DFT results

formula, symmetry, case, method, remark, substitution energy [eV]
TaNb2Rh3, P4/mmm, "W substituting for Ta, 1 in 4", r2SCAN, -, 0.7
orthorhombic La4Te7, "Cmm2, no. 35", "iodine on the tellurium site (5-fold site), site fraction 1/21", PBEsol, doubtful, -0.1
trigonal SiBi4Te7, "P-3m1, no. 164", "lead on the bismuth site (site 1 of 2), site fraction 1/16", r²SCAN+rVV10, -, 0.0
2H-gallium monosulfide, -, "antimony on the sulfur site, site fraction 1/16", rVV10, -, 2.6
rhombohedral BiBa3NaO6, "R-3c, no. 167", "nitrogen on the oxygen site, site fraction 1/24", LDA, doubtful: it includes the strain energy of another functional's geometry, 5.0
B4 magnesium selenide, -, "bismuth on the selenium site, site fraction 1/36", vdW-DF-C09, doubtful: it includes the strain energy of another functional's geometry, 4.0
HgZn2Te3, Pm, "Al substituting for Zn (site 4 of 4), 1 in 8", MS-B86bl, doubtful: it includes the strain energy of another functional's geometry, 0.7
tetragonal SnGe5Si2, "I-4, no. 82", "lead on the tin site, site fraction 1/5", PBEsol, -, 0.6
pyrochlore-type lanthanum zirconium oxide, -, "titanium on the lanthanum site, site fraction 1/8", mBEEF, doubtful: it includes the strain energy of another functional's geometry, 3.2
Bi3InSe6, Cmc21, "Sn substituting for In, 1 in 4", r²SCAN+D3(BJ)-ATM, -, 1.1
HfNi2Si2, I4/mmm, "Cd substituting for Ni, 1 in 10", PBEsol, -, 2.8
AgNCO, P21/m, "Bi substituting for C, 1 in 8", SevenNet-l3i5 (machine-learned potential), doubtful: it includes the strain energy of another functional's geometry, 3.1
monoclinic ZrHfS3Te, "P2/m, no. 10", "niobium on the hafnium site (4-fold site), site fraction 1/4", r²SCAN+D3(BJ), -, 2.0
chalcopyrite magnesium germanium diarsenide, -, "ruthenium on the germanium site, site fraction 1/8", LDA, doubtful: it includes the strain energy of another functional's geometry, 1.6
Pd5Al3, Pbam, "Li substituting for Al (8-fold site), 1 in 12", HSE06, -, 1.0
In2Al6As3Sb5, R3m, "Te substituting for Sb (site 5 of 5), 1 in 15", r²SCAN+D3(BJ)-ATM+SOC, doubtful: it includes the strain energy of another functional's geometry, 0.5
tetragonal IrTa4, "I4/m, no. 87", "cobalt on the iridium site, site fraction 1/5", PBEsol, -, 1.4
ZrCuSiAs-type ZnLaAsO, "P4/nmm, no. 129", "mercury on the zinc site, site fraction 1/8", r2SCAN, -, 1.1
tetragonal TaKN2, "I-42d, no. 122", "carbon on the nitrogen site, site fraction 1/16", r2SCAN, -, 3.9
Hf3Si2, P4/mbm, "Li substituting for Si, 1 in 12", r2SCAN, -, 3.1
α-cristobalite germanium(IV) oxide, -, "phosphorus on the germanium site, site fraction 1/8", HSE06, -, 0.4
rhombohedral Y2CBr2, "R-3m, no. 166", "arsenic on the carbon site, site fraction 1/7", rVV10, -, -1.4
triclinic Cu2Au13, "P-1, no. 2", "indium on the gold site (site 6 of 7), site fraction 1/26", PBEsol, -, -0.5
tetragonal Al2Ni4TiSc, "P4/mmm, no. 123", "tungsten on the titanium site, site fraction 1/4", LDA, doubtful: it includes the strain energy of another functional's geometry, 1.5